Calculations on a 2D sheet of tungsten disulfide (on the lattice of WSe2) with HSEsol yield an electron affinity of 4.7 eV. With DFT-LDA, we obtain for AlGa$_3$In$_4$N$_8$ (P3m1) (remark: doubtful: it includes the strain energy of another functional's geometry) an energy of formation of -0.5 eV per atom. With HSE06@PBE, we obtain for BaO$_6$PbZr$_2$ (P4/mmm) (-1.6% uniaxial strain along [001]) a calculated band gap of 4.8 eV. Calculations on OZr$_3$ (P6$_3$22) (+0.5% biaxial strain in the (10-10) plane) with GGA-PBE (remark: doubtful: the average over energy may be far from the value at the Fermi level itself, and can even change the other way) yield a density of states within about 0.2 eV of the Fermi level of 0.704 states/eV per atom.